bare Ir(111) surface, C atom (bonded to O and 2 C, and to Ir of the surface; C-O 1.40 Å, C-C 1.49 to 1.51 Å, C-surface Ir 2.18 Å) of intact adsorbed acetylacetone (enol), coverage 0.98 per nm² by r2SCAN ΔSCF on r2SCAN+rVV10 geometries (remark: its lab check passed, but had no case like this) -> C 1s core-level binding energy (CLBE, Fermi-level reference, aligned to one measured peak) 285.11 eV
bare AlN(10-10), C atom (bonded to 2 H and C, and to Al of the surface) of intact adsorbed C2H4, coverage 1.08 per nm² by HSE06 ΔSCF on r2SCAN+rVV10 geometries (remark: its lab check passed, but had no case like this) -> C 1s XPS binding energy referred to the vacuum level of the surface before adsorption and calibrated to a single measured peak 287.90 eV
am-Al2O3 with a surface OH concentration of 7.2 per nm², C atom (in CH3; bonded to 3 H, and to Al of the surface) of reacted InMe3 (split into C2H6In (on O) and CH3 (on Al)), coverage 0.90 per nm² by r2SCAN ΔSCF on r2SCAN+rVV10 geometries (remark: its lab check passed, but had no case like this; one small patch, and a learned potential made the glass; the surface is metastable, as it has a lower form; other products may be lower) -> C 1s XPS binding energy referred to the vacuum level of the surface before adsorption and calibrated to a single measured peak 287.85 eV
bare Ru(0001), C atom (bonded to 3 H and Si; one of 3 alike) of intact adsorbed SiMe3Cl, coverage 0.99 per nm² by PBEsol ΔSCF on r2SCAN+rVV10 geometries (remark: its lab check passed, but had no case like this; at best metastable, as a reacted form is lower) -> C 1s core-level binding energy (CLBE, Fermi-level reference, aligned to one measured peak) 284.13 eV
pristine NiSi(010) in the Pnma setting with b as the smallest lattice parameter, C atom (bonded to 3 H and N; one of 6 alike) of intact adsorbed SiH(NMe2)3, coverage 0.89 per nm² by r2SCAN ΔSCF on r2SCAN+rVV10 geometries (remark: its lab check passed, but had no case like this; the thin slab distorts; the surface is metastable, as it has a lower form; at best metastable, as a reacted form is lower; the hole is probably overscreened in this small cell; a charge-transfer final state, so the main line may lie higher) -> C 1s core-level binding energy (CLBE, Fermi-level reference, aligned to one measured peak) 286.69 eV
clean m-HfO2(-111), C atom (in C3H9Si; bonded to 3 H and Si; one of 3 alike) of the adsorbed product of the step SiMe3Cl → SiMe3* + Cl*, coverage 0.76 per nm² by PBEsol ΔSCF on r2SCAN+rVV10 geometries (remark: its lab check passed, but had no case like this; the product may have lower forms) -> C 1s XPS binding energy referred to the vacuum level of the surface before adsorption and calibrated to a single measured peak 289.12 eV
bare Rh(111) surface, C atom (bonded to F, and to 3 Rh of the surface) of intact adsorbed CF, coverage 1.01 per nm² by r2SCAN ΔSCF on r2SCAN+rVV10 geometries (remark: its lab check passed, but had no case like this) -> C 1s core-level binding energy (CLBE, Fermi-level reference, aligned to one measured peak) 285.40 eV
α-cristobalite SiO2(101) with 2.4 OSiMe3 and 2.4 OH per nm², C atom (in C3H6O2; bonded to 2 H and 2 C) of reacted EtCOOH (turned into C4H9O2 (with CH3 from the slab, on Si)), coverage 0.61 per nm² by HSE06 ΔSCF on r2SCAN+rVV10 geometries (remark: its lab check passed, but had no case like this; one of several forms of this termination; other products may be lower) -> C 1s XPS binding energy referred to the vacuum level of the surface before adsorption and calibrated to a single measured peak 289.44 eV
bare Cu(111) surface, C atom (bonded to 3 H and S) of intact adsorbed MeSH, coverage 1.14 per nm² by PBEsol ΔSCF on r2SCAN+rVV10 geometries (remark: its lab check passed, but had no case like this) -> C 1s core-level binding energy (CLBE, Fermi-level reference, aligned to one measured peak) 285.26 eV
hydroxylated wurtzite ZnO(0001), with 5.6 bridging OH per nm², C atom (in C2H5Zn; bonded to 3 H and C) of the adsorbed product of the step O-H* + ZnEt2 → O-ZnEt* + C2H6, coverage 0.92 per nm² by r2SCAN ΔSCF on r2SCAN+rVV10 geometries (remark: its lab check passed, but had no case like this; the slab has an unscreened polarization field; the slab's own field lowers the top's lines by roughly 0.2 eV against the substrate's; the product may have lower forms) -> C 1s XPS binding energy referred to the vacuum level of the surface before adsorption and calibrated to a single measured peak 288.21 eV
bare β-Si3N4(0001), C atom (bonded to 2 O and C, and to N of the surface) of intact adsorbed acetic acid, coverage 0.67 per nm² by HSE06 ΔSCF on r2SCAN+rVV10 geometries (remark: its lab check passed, but had no case like this; the surface is metastable, as it has a lower form; at best metastable, as a reacted form is lower) -> C 1s XPS binding energy referred to the vacuum level of the surface before adsorption and calibrated to a single measured peak 294.73 eV
gaseous tetrahydrofuran (THF), C atom (bonded to 2 H and 2 C; one of 2 alike), isolated molecule by r2SCAN ΔSCF on r2SCAN+rVV10 geometries -> carbon 1s ionisation energy referred to the vacuum level and calibrated against one measured line 290.82 eV, C 1s core-level shift with respect to C bound to 4 H atoms in gaseous CH4 -0.02 eV, initial-state C 1s chemical shift referenced to C bonded to 4 H atoms in the free CH4 molecule 0.67 eV, final-state term of ΔBE(C 1s) vs. gas-phase CH4 (reference C bonded to 4 H) -0.69 eV
gaseous 2-butyne, C atom (bonded to 2 C; one of 2 alike), isolated molecule by PBEsol ΔSCF on r2SCAN+rVV10 geometries -> carbon 1s ionisation energy referred to the vacuum level and calibrated against one measured line 290.21 eV, C 1s core-level shift with respect to C bound to 4 H atoms in gaseous CH4 -0.63 eV
OH-terminated GaN(0001) with H2O replacing OH on one in four of the top Ga atoms, C atom (in C3H9Si; bonded to 3 H and Si; one of 3 alike) of the adsorbed product of the step O-H* + SiMe3(NMe2) → O-SiMe3* + HNMe2, coverage 0.95 per nm² by HSE06 ΔSCF on r2SCAN+rVV10 geometries (remark: its lab check passed, but had no case like this; the slab has an unscreened polarization field; the surface is metastable, as it has a lower form; the slab's own field lowers the top's lines by roughly 0.2 eV against the substrate's; the product may have lower forms) -> C 1s XPS binding energy referred to the vacuum level of the surface before adsorption and calibrated to a single measured peak 288.81 eV
bare Mo(110) surface, C atom (bonded to H and 2 C, and to Mo of the surface; C-C 1.43 to 1.45 Å, C-surface Mo 2.53 Å; one of 3 alike) of intact adsorbed benzaldehyde, coverage 0.89 per nm² by RPBE ΔSCF on r2SCAN+rVV10 geometries (remark: its lab check passed, but had no case like this) -> C 1s core-level binding energy (CLBE, Fermi-level reference, aligned to one measured peak) 284.61 eV
clean TiN(100) surface, C atom (in CH3O2S; bonded to 3 H and S) of reacted MeSO3H (split into CH3O2S (on Ti) and OH (on Ti)), coverage 0.86 per nm² by PBEsol ΔSCF on r2SCAN+rVV10 geometries (remark: its lab check passed, but had no case like this; other products may be lower; the hole is probably overscreened in this small cell) -> C 1s core-level binding energy (CLBE, Fermi-level reference, aligned to one measured peak) 285.89 eV